First-principles data

DFT-r2SCAN run on MgMn₂Cl₆ (No. 12), isolated sheet, 2 layers (remark: not the ground state) finished: ionization energy = 6.88 eV
DFT (LDA) run on HfPt₂Cu, (100) thin film, about 8 Å thick ({110} on the underlying tetragonal axes) finished: work function = 4.93 eV
DFT-r2SCAN run on RbGeF₂Cl (No. 11) (remark: doubtful) finished: hole mass (harmonic mean over directions) = 1.243 m_e
DFT-r2SCAN run on Ag₃In₄Sn (No. 156), Sn_Ag⁰ (site 1 of 3), 32-atom cell finished: mean outward shift of the defect site's first shell of neighbours = 0.058 Å, largest shift of a host atom = 0.180 Å
PET-OMat-S (machine-learned potential) run on IrCo2 (C2/m), (100) surface, 8.9 Å film finished: surface energy = 2.64 J/m2
r2SCAN+rVV10 run on TaMnIr2 (P4/mmm) finished: density of states within about 0.4 eV of the Fermi level = 0.577 states/eV per atom, spin polarisation near the Fermi level = -19.62 %, largest spin moment on one atom = 3.679 μB
DFT-HSE06 run on Cu3Au-type TiPt₃, Zr_Pt, 1 in 24 (remark: doubtful) finished: density of states within about 0.4 eV of the Fermi level = 0.383 states/eV per atom
GFN1-xTB (tight binding) run on Ge5Si2C9 (Pm) finished: bulk modulus = 116 GPa